DFT results

* Co2Fe5 in Fmmm, no. 69, (001) biaxial strain ε = +1.2% (a {110} plane of the underlying cubic structure): GGA-PBE lattice parameter a 2.871 Å, unit-cell parameter b 4.078 Å, c-axis length 27.91 Å
* GeSi4C4Sn in Cm: GGA-PBE lattice parameter a 5.717 Å, unit-cell parameter b 3.302 Å, c-axis length 14.27 Å
* LuYLa2O6 in Cm, no. 8: GGA-PBE lattice parameter a 13.64 Å, unit-cell parameter b 3.814 Å, c-axis length 6.519 Å, crystal density 7.067 g/cm3, average nearest-neighbour interatomic distance 2.294 Å, lattice parameter β (conventional cell) 117.9 °
* ordered Cd0.25Zn0.75S in P-43m, no. 215, bismuth-for-cadmium substitution, 1 of 4 replaced: GGA-PBEsol lattice parameter a 5.525 Å, mean dopant–neighbour distance over the 4 closest atoms 2.713 Å, atomic volume change ΔΩ/Ω0 2.695 %